DFT results

## Al3Zr (I4/mmm), free-standing 0.94 nm diameter [100] nanowire, D023 structure, 16 atoms per repeat, as Al12Zr4
r2SCAN meta-GGA results
remark: this method missed its lab check on elements' work functions; magnetic here, unlike the bulk, perhaps spuriously
workfunction ϕ: 3.78 eV

## TaC (Fm-3m, no. 225), substrate-free layer, 0.89 nm thick, parallel to the (100) plane, 4-layer slab
RPBE on rescaled r²SCAN geometries results
remark: this method missed its lab check on elements' work functions
workfunction ϕ: 3.37 eV